Calculated properties

Task: estimate the PET-OMAD-S (machine-learned potential) result for SnPtCo2O4 (space group C2/m) (-0.8% biaxial strain in the (001) plane).
Answer: ΔE vs. the undeformed cell 1.601 meV per atom and ⟨σ<sub>∥</sub>⟩ (tension positive) -2.984 GPa

Task: estimate the DFT-PBEsol result for CdHgZn<sub>2</sub>Te<sub>4</sub> (space group #82) (+2.25% strain applied along the [110] axis).
Answer: ΔE vs. the undeformed cell 2.368 meV per atom and σ (uniaxial, tension positive) 1.122 GPa

Task: estimate the DFT (LDA) result for Ba3ZrHf2O9 (space group P4/mmm) (+3% uniaxial strain along [001]).
Answer: ΔE vs. the undeformed cell 11.58 meV per atom and σ (uniaxial, tension positive) 8.673 GPa

Q: What does PET-MAD-S 1.6 (machine-learned potential) give for Sc<sub>3</sub>In<sub>2</sub>N<sub>5</sub> (space group #139) (+0.5% (001) biaxial strain)?
A: The ΔE vs. the undeformed cell is 0.652 meV per atom and the ⟨σ<sub>∥</sub>⟩ (tension positive) is 1.750 GPa.